At the r2SCAN+rVV10 level, the etch step Cl2(g) → Cl (held as an anion, near the surface but with no covalent bond to it) + Cl (on the site's own Si and its neighbour Ge), with the surface's Si-Ge (the named bond) parted (the first reaction of Cl2 near the Si-Ge dimer bond of (*Ge)2(*GeCl)SiCl; Ge in place of three of the site's Si neighbours) on Si(100)-(2×1), with one Cl on each dimer atom (1.18 nm² cell) shows a ZPVE correction to the activation barrier from the adsorbed state of -0.01 eV, a ΔZPE of the transition state relative to the separated reactants of 0.00 eV, a zero-point energy change upon adsorption prior to reaction of 0.01 eV and a ΔE_ZPE for the reaction, from isolated reactants to product of 0.03 eV.